Simulation summary

- elementary step SiH2CH2CHCH2* → SiHCH2CHCH2* + H* on the Si-terminated (011) surface of MnP-type RhSi (axes b < a < c): optB88-vdW//rev-vdW-DF2 (remark: not checked against measurements) ΔE_rxn (species adsorbed separately) -0.26 eV
- SiMe(NMe2)3 adsorbed on α-cristobalite SiO2(101) with 4.9 single silanols per nm², coverage 0.61 per nm², intact: r2SCAN+rVV10 net charge of the adsorbed species by Bader partitioning 0.12 e, ΔE_vac on adsorption -0.54 eV
- a 5-atom Au cluster on bare tetragonal W2N(001), of the β-Mo2N type, lowest form found, unreacted with the surface: r2SCAN+rVV10 (remark: this method missed its lab check; the slab's magnetism may be an artefact; the surface is metastable, as it has a lower form) −E_form per atom of the adsorbed cluster, relative to isolated adatoms (positive = stable) 0.03 eV, detachment energy of one atom to an isolated adatom 0.31 eV, energy per atom relative to the bulk metal -0.43 eV, Eb/n relative to isolated gas-phase atoms (positive = bound) 4.25 eV, reaction energy for dissociation into adsorbed fragments of 3 and 2 atoms 1.67 eV
- Ga-Zn-O in the amorphous phase (Ga:Zn at. ratio 1:2), O atom (bonded to 3 Zn at 1.81 to 1.89 Å), defect-free, quenched sample 1: r²SCAN (remark: such values missed their lab check; a learned potential made the glass) electric quadrupole coupling constant C_Q of the O-17 nucleus 2.85 MHz, asymmetry parameter of the nuclear quadrupole interaction 0.25
- LaIrIn5 (P4/mmm), r2SCAN structure: HSE06 specific Sharvin conductance, (001) plane 0.310 ×10¹⁵ S/m², specific Sharvin conductance, (100) plane 0.400 ×10¹⁵ S/m², specific Sharvin conductance, (110) plane 0.434 ×10¹⁵ S/m², specific Sharvin conductance, (101) plane 0.393 ×10¹⁵ S/m², specific Sharvin conductance, (111) plane 0.418 ×10¹⁵ S/m²
- reactant complex (RC) for the abstraction WOCl4(g) + SiCl3(g) → WOCl3(g) + SiCl4(g), doublet: PW6B95-D3(BJ)//ωB97X-D3(BJ) (remark: not checked against measurements; strong spin-orbit coupling is left out) relative enthalpy at 298 K (vs. separated reactants) -33.6 kJ/mol
- EI fragmentation GaCl(NH2)2 + e⁻ → [NH2]⁺ + GaCl(NH2) + 2e⁻ (gas phase): ωB97M-V//ωB97X-D3(BJ) (remark: not checked against measurements) thermochemical onset at 0 K 14.87 eV
- monoclinic HfO2 (P21/c), S on O's site, charge +1, spin 1/2, on the O site with 3 Hf at a mean 2.08 Å, about C1 symmetry, nucleus: Hf with 6 O at 2.05 to 2.25 Å and 1 S at 2.43 Å, 2.43 Å from the atom with the most spin: r2SCAN on HSE06 geometries (remark: this charge is never the stable one) integrated spin magnetization in the atom's Voronoi volume 0.012 electrons
- Si, Mn_{Si}, charge 0, spin 3/2, about C3v symmetry, nucleus: Si with 3 Si at 2.33 to 2.34 Å and 1 Mn at 2.42 Å, 2.42 Å from the atom with the most spin: DD-PBE0 on HSE06 geometries (remark: may be spin-contaminated) integrated spin magnetization in the atom's Voronoi volume 0.033 electrons
- coherent Ta/TiN(100) film-substrate system, with Ta strained to the bare substrate: PBEsol (remark: the same calculation in r2SCAN+rVV10 missed its lab check on wetting) ΔEf (ML 1) per atom vs. unstrained bulk metal, negative for wetting 0.93 eV, ΔEf (ML 2) per atom vs. unstrained bulk metal 0.11 eV, ΔEf (ML 3) per atom vs. unstrained bulk metal 0.20 eV, Δγ for the first monolayer, bulk-metal reference 1.66 J/m2, monolayer binding energy per adatom, relative to atoms in vacuum, for the first ML (> 0 if bound) 8.00 eV
- Al-doped Ge (Fd-3m, 2.0×10²⁰ cm⁻³, 0.463 at.% substitutional Al), periodic array of neutral dopants, at the undoped r2SCAN lattice, no spin-orbit coupling, conduction band edge taken at L: r²SCAN (remark: not checked against measurements) position of the Γ conduction-band minimum relative to Ec before doping -0.062 eV, doping-induced shift of the Γ valley relative to the conduction band edge 0.011 eV, energy above the CBM of the electron valley 0.81 of the way from the zone center to X, without doping 0.346 eV, energy shift upon doping of the conduction valley at 0.81 of the Γ–X distance, measured from the band edge -0.008 eV
- polar orthorhombic (Pca21) Hf0.5Zr0.5O2 with Fe on 6.25% of the cation sites and compensating vacancies on 1.56% of the O sites, stress-free, one quasi-random Hf15Zr15Fe2O63 cell: HSE06 (remark: not checked against measurements) ε∞ (mean) 4.57
- gas-phase reaction Ga(NEtMe)3 → GaH(NEtMe)2 + MeN=CHMe: PBE0-D3(BJ) (remark: not checked against measurements) ΔrH(298 K) 93.5 kJ/mol, reaction entropy at a temperature of 298 K and a pressure of 1 bar 177 J/(mol K)
- non-crystalline InGaZnO4, O atom (bonded to 1 In, 1 Ga and 1 Zn; 3.63 Å from the defect) at an O vacancy (charge 0; the missing O was bonded to 2 In and 2 Zn; nearest metals In at 1.4 Å, Zn at 1.8 Å, In at 2.4 Å, Zn at 2.8 Å and In at 3.8 Å): HSE06 on r2SCAN geometries (remark: such values missed their lab check; a learned potential made the glass) electric quadrupole coupling constant C_Q of the O-17 nucleus 5.01 MHz
- Ga-Zn-O in the amorphous phase (Ga:Zn at. ratio 1:1), O atom (bonded to 2 Ga and 1 Zn; 3.06 Å from the defect) at an O vacancy holding one H (charge -1; as H on metal; the missing O was bonded to 1 Ga and 3 Zn; nearest metals Ga at 1.5 Å, Zn at 1.7 Å, Zn at 1.8 Å, Zn at 2.0 Å and Ga at 3.3 Å): LAK on r2SCAN geometries (remark: such values missed their lab check; a learned potential made the glass; metals trap two of the electrons, and in HSE06 such forms are almost never as stable as charge +1) electric quadrupole coupling constant C_Q of the O-17 nucleus 4.77 MHz
- calcium- and silicon-codoped wurtzite Al0.75Sc0.25N, with 4.17% and 4.17% of cation sites occupied, respectively, stress-free, one quasi-random Al32Sc12Si2Ca2N48 cell, single domain: r2SCAN+rVV10 (remark: this method missed its lab check) d33 14.5 pm/V, d31 -5.5 pm/V, d15 -3.1 pm/V, effective d33,f of a film clamped by its substrate, along c 8.87 pm/V
- the reaction CH2CNC* → CHCNC* + H* on Ru(10-15): r2SCAN+rVV10//rev-vdW-DF2 (remark: not checked against measurements) ΔE_rxn (species adsorbed separately) -0.17 eV
- Cu (Fm-3m, #225), pair of substitutional silver (replacing copper) and interstitial hydrogen atoms, 108-site supercell, 2.05 Å apart, sharing 4 host neighbours, H beside 5 Cu: r²SCAN minimum H-Cu distance 1.69 Å
- C incorporated interstitially just under the mixed Ni–Si termination of NiSi(111), axes b < a < c, 1.3 C atoms/nm², most stable site 2.15 to 4.3 Å deep: r2SCAN+rVV10 on rescaled rev-vdW-DF2 geometries (remark: the same calculation in rev-vdW-DF2 missed its lab check on pure metals) absorption energy (μ_C = E(CH4) − 2 E(H2), gas-phase references, exothermic negative) 3.50 eV, energy difference ΔE with respect to C at the surface adsorption site 1.48 eV
- hydroxylated m-ZrO2(-111) slab with 4.5 bridge-bonded OH per nm² of surface, O atom (in HO2; bonded to O, and to 2 Zr of the surface; accepting an H bond from O) of reacted H2O2 (split into HO2 (on Zr) and H (on O)), coverage 0.75 per nm²: r2SCAN on r2SCAN+rVV10 geometries (remark: other products may be lower; less sure, as electrons probably drifted into a level that the hole pulls down) final-state partial charge on O from Bader analysis, including the charge of the core hole -0.37 e, core-hole-induced increase in the adsorbate's Bader electron count (overestimates CT) 0.40
- single Ca atom on freestanding 1H-phase NbS2 monolayer with two S vacancies on opposite faces at nearest sites: RPBE on rev-vdW-DF2 geometries (remark: not checked against measurements; a trap on the path costs more to leave) energy barrier for passing through the monolayer from the landing site 2.56 eV
- polar orthorhombic (Pca21) ZrO2 with In on 6.25% of the cation sites and compensating vacancies on 1.56% of the O sites, stress-free, one quasi-random Zr30In2O63 cell, lowest unconstrained path found for polarization reversal in 32 formula units: r2SCAN+rVV10 (remark: not checked against measurements) activation barrier for ferroelectric switching 28.9 meV per formula unit
- a 5-layer stack of WSe2 in AbA BcB CbC BaB AcA stacking, sites lettered from the bottom, anions in capitals: HSE06-D3(BJ) on r2SCAN+rVV10 geometries (remark: not checked against measurements) ΔV (top vacuum − bottom vacuum) -135.9 mV, vertical 2D polarization (up is positive) -1.203 pC/m
- F_O defect in a-In-Ga-Zn-O with a cation ratio of In:Ga:Zn = 10:1:1, at an O site originally bonded to In at 2.01 Å, In at 2.12 Å, In at 2.14 Å, Fermi level at the conduction band minimum, against ½F2 and ½O2: HSE06 (relaxed in HSE06) (remark: a learned potential made the glass; not checked against measurements; one site in one model) E^f (q = +1) -1.39 eV, E^f (q = -1) 0.21 eV